{"formula": "Ba₃Sb₂S₄Te₂", "sg": "R-3m, No. 166", "xc": "BEEF-vdW", "formation energy per atom [eV atom⁻¹]": -1.29}
{"formula": "ordered HfTe₀.₅Se₂.₅", "sg": "Pm, No. 6", "xc": "BEEF-vdW", "formation energy per atom [eV atom⁻¹]": -0.93}
{"formula": "Ba₂ZrTiS₆", "sg": "Fm-3m, No. 225", "xc": "HSE", "remark": "doubtful: it includes the strain energy of another functional's geometry", "formation energy per atom [eV atom⁻¹]": -1.88}
{"formula": "Cs2NaIrCl6", "sg": "P-3m1", "xc": "MS-PBEl", "formation energy per atom [eV atom⁻¹]": -1.39}
{"formula": "Ga₂Al₂P₃As", "sg": "P3m1, No. 156", "xc": "PBEsol+D3", "remark": "doubtful: it includes the strain energy of another functional's geometry", "formation energy per atom [eV atom⁻¹]": -0.45}
{"formula": "LiBaSb", "sg": "P4/nmm, No. 129", "xc": "r²SCAN", "formation energy per atom [eV atom⁻¹]": -1.15}
{"formula": "SrLiBi", "sg": "I4₁md, No. 109", "xc": "r²SCAN", "formation energy per atom [eV atom⁻¹]": -0.90}
{"formula": "Gd2S3-type Sc₂O₃", "xc": "HSE", "formation energy per atom [eV atom⁻¹]": -3.58, "observed": "Sc2O3 (Ia-3): formation enthalpy -1905 kJ/mol"}
{"formula": "CoNiGeSi", "sg": "Pmn2₁, No. 31", "xc": "PET-OMat-S (machine-learned potential)", "formation energy per atom [eV atom⁻¹]": -0.37}
{"formula": "In3Al2N2P3", "sg": "R3m", "xc": "GGA-PBEsol", "formation energy per atom [eV atom⁻¹]": -0.23}
{"formula": "LiCaScF₆", "sg": "P-6, No. 174", "xc": "DFT-LDA", "remark": "doubtful: it includes the strain energy of another functional's geometry", "formation energy per atom [eV atom⁻¹]": -3.93}
{"formula": "W₂OF₈", "sg": "C2/m, No. 12", "xc": "r²SCAN", "remark": "doubtful: it includes the strain energy of another functional's geometry", "formation energy per atom [eV atom⁻¹]": -2.65}
{"formula": "TaVMn4Ga2", "sg": "I4/mmm", "xc": "r²SCAN", "remark": "doubtful", "formation energy per atom [eV atom⁻¹]": -0.21}
{"formula": "Ag2GeS3", "sg": "Cmc21", "xc": "r²SCAN", "formation energy per atom [eV atom⁻¹]": -0.32, "observed": "formation enthalpy -198 kJ/mol (298 K, EMF)"}
{"formula": "NaTlI2", "sg": "R3m", "xc": "PET-MAD-S 1.6 (machine-learned potential)", "formation energy per atom [eV atom⁻¹]": -1.20}
{"formula": "Cs₄H₄S₂TeSe", "sg": "Cm, No. 8", "xc": "r²SCAN", "formation energy per atom [eV atom⁻¹]": -0.84}
{"formula": "Mg₂Ge₄TeS₂Se₃", "sg": "Cm, No. 8", "xc": "GGA-PBEsol", "formation energy per atom [eV atom⁻¹]": -0.52}
{"formula": "Cu₃Ir₄Sn₂", "sg": "P-3m1, No. 164", "xc": "HSE", "formation energy per atom [eV atom⁻¹]": -0.03}
{"formula": "MgHg₄Se₄Te", "sg": "I-4m2, No. 119", "xc": "DFT-LDA", "formation energy per atom [eV atom⁻¹]": -0.37}
{"formula": "AgNi₂VS₄", "sg": "P-42m, No. 111", "xc": "HSE", "formation energy per atom [eV atom⁻¹]": -0.75}
{"formula": "MgY₂Ag", "sg": "Fm-3m, No. 225", "xc": "OFR2", "formation energy per atom [eV atom⁻¹]": -0.16}
{"formula": "Ta₂FeCoCu₄", "sg": "Cmmm, No. 65", "xc": "PET-OMat-S (machine-learned potential)", "formation energy per atom [eV atom⁻¹]": 0.01}
{"formula": "TiMoCN", "sg": "R-3m, No. 166", "xc": "GGA-PBEsol", "formation energy per atom [eV atom⁻¹]": -0.79}
{"formula": "Cu2InScSe3S", "sg": "P1", "xc": "r2SCAN+SOC", "remark": "doubtful: it includes the strain energy of another functional's geometry", "formation energy per atom [eV atom⁻¹]": -0.88}
{"formula": "LiZnPS₄", "sg": "I-4, No. 82", "xc": "GGA-PBEsol", "formation energy per atom [eV atom⁻¹]": -0.69}
{"formula": "Al₂NP", "sg": "R3m, No. 160", "xc": "rSCAN", "formation energy per atom [eV atom⁻¹]": -0.85}
{"formula": "ordered Mg₀.₂₅Cd₀.₇₅S", "sg": "P-4m2, No. 115", "xc": "r²SCAN", "formation energy per atom [eV atom⁻¹]": -1.03}
{"formula": "GaAl₆N₃P₄", "sg": "R3m, No. 160", "xc": "HSE", "remark": "doubtful: it includes the strain energy of another functional's geometry", "formation energy per atom [eV atom⁻¹]": -0.59}
{"formula": "InGa₅P₃As₃", "sg": "P3m1, No. 156", "xc": "GGA-PBEsol", "formation energy per atom [eV atom⁻¹]": -0.29}
{"formula": "Li₂ZnGeTe₄", "sg": "I-4, No. 82", "xc": "r²SCAN", "formation energy per atom [eV atom⁻¹]": -0.62}
{"formula": "Mg₂CdSc₆Ga₃", "sg": "Cmmm, No. 65", "xc": "r²SCAN", "formation energy per atom [eV atom⁻¹]": -0.43}
{"formula": "HfMnAu₄", "sg": "C2/m, No. 12", "xc": "PET-OMat-S (machine-learned potential)", "formation energy per atom [eV atom⁻¹]": -0.38}